Computed values

- the reaction RuO4* → RuO3* + O* on Al-terminated RuAl(100) precovered with 22.3 Ru per nm², 1.07 nm² cell: r2SCAN+rVV10//rev-vdW-DF2 (remark: the same calculation in rev-vdW-DF2 missed its lab check on clean surfaces' barriers; the program warned about an electronic state; it may split as it lands; the surface itself rearranges; the layer rearranges into a lower form than its reference; the layer is metastable) transition-state energy relative to the adsorbed reactant 1.58 eV
- NH2/NH-terminated β-Si3N4(0001) with 6.0 NH2 nm⁻² and 6.0 NH nm⁻², surface N atom (bonded to H and Si, and to Si of the adsorbate; donating an H bond to N; level with the adsorbate-free surface's top heavy atom) beside the adsorbed product of the step N-H* + Si(OEt)4 → N-Si(OEt)3* + EtOH, surface coverage 0.67 nm⁻²: HSE06 ΔSCF on r2SCAN+rVV10 geometries (remark: its lab check passed, but had no case like this; the product may have lower forms) N 1s BE (vs. E_vac of the adsorbate-free surface, one-point calibration to experiment) 401.47 eV, N 1s binding energy shift relative to the substrate peak 1.03 eV
- a-InGaZnO (In:Ga:Zn = 2:1:2), O atom (bonded to 2 In and 1 Zn; to 2 In and 2 Zn without the defect; 2.82 Å from the defect) at an O vacancy holding one H (charge -1; as H on metal; the missing O was bonded to 2 Ga and 1 Zn; nearest metals Zn at 1.7 Å, Ga at 1.8 Å, Ga at 2.6 Å, Zn at 2.9 Å and In at 3.2 Å): HSE06 on r2SCAN geometries (remark: such values missed their lab check; a learned potential made the glass; it may ionize in a larger cell; metals trap two of the electrons, and in HSE06 such forms are almost never as stable as charge +1; includes a lasting rearrangement of the glass; the sign means little, as η is near 1) nuclear quadrupole coupling constant C_Q of ¹⁷O -3.76 MHz
- a-InGaZnO (In:Ga:Zn = 10:1:1), O atom (bonded to 2 In, 1 Ga and 1 Zn at 1.91 to 2.30 Å), melt-quench model no. 3, without defects: LAK on r2SCAN geometries (remark: such values missed their lab check; a learned potential made the glass) nuclear quadrupole coupling constant C_Q of ¹⁷O 3.67 MHz
- gaseous In(SiH3)Cl2: PBE0-D3(BJ) dipole moment μ 3.86 D, HOMO energy level -8.31 eV, calculated HOMO/LUMO gap, ΔE_H-L 6.12 eV, zero-point vibrational energy (ZPVE) 69.5 kJ/mol, standard entropy S° at 298 K 369 J/(mol K), harmonic frequency of the strongest IR band 830 cm^-1
- a-InGaZnO (In:Ga:Zn = 5:1:6), O atom (neighbours Ga at 1.89 Å (which has 3 O), Zn at 1.99 Å (4 O), Zn at 2.02 Å (4 O), Zn at 2.11 Å (4 O); 3.04 Å from the defect) at an O vacancy (charge +1; the missing O was bonded to 1 In, 1 Ga and 1 Zn; nearest metals Ga at 1.8 Å, Zn at 2.1 Å, In at 2.4 Å, Zn at 3.3 Å and Zn at 3.8 Å): r2SCAN (remark: not checked against measurements; a learned potential made the glass; it may ionize in a larger cell; this form is never the stable one in HSE06) ¹⁷O Fermi contact term -67.4 MHz, ¹⁷O hyperfine tensor eigenvalue closest to zero -55.8 MHz, intermediate-magnitude ¹⁷O A-tensor principal component -56.1 MHz, principal value of A(¹⁷O) with the largest magnitude -90.3 MHz
- Hf(MeCp)2Me(OMe) adsorbed on Si(100)-(2×1), with one H on each dimer atom, intact molecule, surface coverage 0.42 nm^-2: r2SCAN+rVV10 adsorbate charge state from Bader charge analysis (net charge, electron gain negative) -0.01 e, shift in the local vacuum level above the surface upon adsorption -0.28 eV
- the aqueous reaction Si(NH2)3(NHBH2) + H2O → BH2(NH2) + Si(OH)(NH2)3, undissociated molecules at 1 mol/L in pure water, no explicit solvent: ωB97M-V/C-PCM//B3LYP-D4 (remark: checked against only a few measurements) ΔG of reaction (25 °C) -61.0 kJ/mol
- amorphous In-Ga-Zn oxide (In:Ga:Zn = 4:2:3), Zn atom (bonded to 4 O; 2.61 Å from the defect) at an O vacancy holding two H (charge 0; as two H on metals; the missing O was bonded to 2 In and 2 Ga; nearest metals Ga at 1.7 Å, Ga at 2.2 Å, In at 2.4 Å, In at 2.4 Å and Zn at 3.6 Å): r2SCAN (remark: such values missed their lab check; a learned potential made the glass) ⁶⁷Zn quadrupolar coupling constant C_Q -21.4 MHz, η (EFG) 0.74
- a 4-atom Ag cluster on Cu(100), lowest form found, unreacted with the surface: r2SCAN+rVV10 (remark: this method missed its lab check) E_b = [n E_adatom/slab − E_cluster/slab − (n − 1) E_slab]/n 0.20 eV, E_detach (one atom to an isolated adatom) 0.31 eV, excess energy per atom relative to the bulk metal 0.13 eV, average energy per atom needed to remove all atoms of the cluster from the surface to vacuum as free atoms 3.04 eV, reaction energy for dissociation into adsorbed fragments of 2 and 2 atoms 0.36 eV
- a-InGaZnO4 (low density, 5.24 g/cc), O atom (neighbours Ga at 1.82 Å (which has 4 O), In at 2.16 Å (5 O), In at 2.19 Å (6 O); 3.47 Å from the defect) at an O vacancy holding one H (charge +1; as H on metal; the missing O was bonded to 1 In, 1 Ga and 1 Zn; nearest metals In at 2.1 Å, Zn at 2.4 Å, Ga at 3.3 Å, In at 3.5 Å and Zn at 3.7 Å): HSE06 on r2SCAN geometries (remark: such values missed their lab check; a learned potential made the glass; includes a lasting rearrangement of the glass; the sign means little, as η is near 1) nuclear quadrupole coupling constant C_Q of ¹⁷O 4.53 MHz, η (EFG) 0.98
- gaseous Ir(MeCp)(CO), name: carbonyl(methylcyclopentadienyl)iridium: PBE0-D3(BJ)//ωB97X-D3(BJ) (remark: not checked against measurements) vertical electron detachment energy of the anion 1.69 eV
- GaN, antisite N on the Ga sublattice, charge 0, atom: N with 3 Ga at 1.84 Å, 2.7 Å from the defect: r2SCAN ground-state partial charge on nitrogen from Bader analysis -1.60 e, shift in the QTAIM atomic charge of N from its value in the defect-free crystal 0.01 e
- tetragonal (P42/nmc) Hf0.5Zr0.5O2:Al with Al at a cation-site fraction of 6.25% and compensating V_O at an O-site fraction of 1.56%, coherent with the (111) plane of the polar phase at +1% biaxial strain, in its own most stable orientation, one SQS supercell (Hf15Zr15Al2O63): r2SCAN (remark: not checked against measurements; the tetragonal cell is distorted, and is tetragonal only on average) short lattice constant of the pseudocubic cell 5.067 Å, intermediate axis length of the pseudocubic unit cell 5.071 Å, longest pseudocubic lattice constant 5.224 Å
- B-doped wurtzite Al0.67Sc0.33N with B on 16.7% of cation sites, (0001) film, in-plane biaxial strain +1%, a single quasi-random Al24Sc16B8N48 configuration: r2SCAN+rVV10 (remark: this method missed its lab check) kt² 20.1 %
- Zr segregated at the Σ9 (221)[1-10] symmetric tilt grain boundary in bcc Mo, one solute per 0.89 nm² of boundary area: PBEsol (remark: the same calculation in r2SCAN missed its lab check) solute segregation energy to the lowest-energy site from a substitutional site in bulk Mo (negative if bound) -1.35 eV